Simulation summary

[rev-vdW-DF2] Ru(C6H6)(tmm) adsorbed on Ru(0001) precovered with 10.1 H per nm², 1.59 nm² cell, tmm: trimethylenemethane (remark: this method missed its lab check on clean surfaces; the search may have missed a lower arrangement of the layer): binding energy to the surface (negative if bound) = -1.49 eV, coverage-induced change in adsorption energy from the clean surface (positive if weaker) = 0.25 eV
[rev-vdW-DF2] CF4 adsorbed on Ir(100) (remark: this method missed its lab check): binding energy to the surface (negative if bound) = -0.15 eV, formation energy relative to HF(g), CH₄(g) and H₂(g) = 2.36 eV
[RPBE//rev-vdW-DF2] MoOF4 adsorbed on Mo(110) precovered with 10.7 O per nm², 1.12 nm² cell (remark: the same calculation in rev-vdW-DF2 missed its lab check on clean surfaces; the layer rearranges into a higher form than its reference, and a lower one may exist; an adsorbed state may be short-lived; the layer has a lower arrangement that the search missed): binding energy to the surface (negative if bound) = 0.15 eV